DFT results

the reaction CH3CH* + O* → CH3C* + OH* on W(110) / harmonic transition-state theory on r2SCAN+rVV10//rev-vdW-DF2 (remark: the same calculation in rev-vdW-DF2 missed its lab check on barriers) / log10 of the forward rate constant in s⁻¹ (200 °C, per site at unit coverages): 0.9 / log10 of the forward rate constant in s⁻¹ (300 °C, per site at unit coverages): 3.0 / log10 of the forward rate constant in s⁻¹ (400 °C, per site at unit coverages): 4.6 / log10 of the backward rate constant in s⁻¹ (300 °C, per site at unit coverages): 5.1
Ir(211): cyclo[CCCH₂CH₂CCCH₂CH₂]* → cyclo[CCCH₂CH₂CCCH₂CH]* + H* / harmonic transition-state theory on RPBE//rev-vdW-DF2 / log10 of the forward rate constant in s⁻¹ (200 °C): 7.0 / log10 of the forward rate constant in s⁻¹ (300 °C): 8.0 / log10 of the forward rate constant in s⁻¹ (400 °C): 8.8 / log10 of the backward rate constant in s⁻¹ (300 °C, per site at unit coverages): 3.6
loss of one H atom from adsorbed CH₃NH₂ to the Mo(110) surface, leaving CH₂NH₂* and H* / harmonic transition-state theory on optB88-vdW//rev-vdW-DF2 (remark: the same calculation in rev-vdW-DF2 missed its lab check on barriers) / log10 of the forward rate constant in s⁻¹ (200 °C): 5.4 / log10 of the forward rate constant in s⁻¹ (300 °C): 6.5 / log10 of the forward rate constant in s⁻¹ (400 °C): 7.4 / log10 of the backward rate constant in s⁻¹ (300 °C, per site at unit coverages): 2.1 / log10 of the reaction probability per collision from the gas (300 °C): 0.0
SiCl₂F* dissociation to SiClF* + Cl* over the hexagonal MoSi₂(10-11) surface with Si termination / harmonic transition-state theory on RPBE//rev-vdW-DF2 (remark: the saddle has no imaginary mode on a rigid slab) / log10 of the forward rate constant in s⁻¹ (200 °C): 10.9 / log10 of the forward rate constant in s⁻¹ (300 °C): 11.2 / log10 of the forward rate constant in s⁻¹ (400 °C): 11.3 / log10 of the backward rate constant in s⁻¹ (300 °C, per site at unit coverages): 6.8